reaction RhCp(CO)2* + H* → Rh(CO)2* + CpH* on Rh(211) precovered with 11.2 H per nm², 1.78 nm² surface supercell
functional: r2SCAN+rVV10//rev-vdW-DF2
remark: the same calculation in rev-vdW-DF2 missed its lab check on clean surfaces' barriers; an adsorbate's ring lies on the surface, and has nearly left its metal; the barrier may be too low, as DFT didn't follow the whole path; DFT didn't follow the whole path; the slab's lower magnetic state isn't used
activation barrier from the separately adsorbed reactants: 0.81 eV